Calculated properties

La2Zr2S7 in Fd-3m, no. 227; DFT-r2SCAN (remark: doubtful); directional harmonic mean hole mass ⟨1/m_h*⟩⁻¹: 0.361 m_e
PbHg2S3 in P3m1, no. 156; DFT-HSE06; calculated band gap: 1.27 eV
vacancy-ordered double perovskite Cs2SnCl6 in Fm-3m; LAK (remark: doubtful); directional harmonic mean hole mass ⟨1/m_h*⟩⁻¹: 1.731 m_e
B-type Sc2O3 in C2/m, at 3 GPa; DFT-HSE06; calculated smallest direct gap: 5.596 eV [experiment: Sc2O3 (Ia-3) at ambient pressure: band gap = 6.0 eV (approximate)]
AuCl3 in P2_1/c, no. 14, (001) plane strained biaxially by -1%; HSE06+D3; calculated band gap: 2.59 eV
SrCaMgPAs in Cmc2_1, no. 36; PET-OMAD-S+D3(BJ) (machine-learned potential); average volume per atom: 23.9 Å³ per atom
Pb4S3Te in Amm2, no. 38; DFT-r2SCAN; ΔH_f: -0.60 eV atom⁻¹
BiNbO4 in I4_1/a, no. 88, lattice fixed to that of BiVO4; DFT-r2SCAN; electron effective mass m*: 1.01 m_e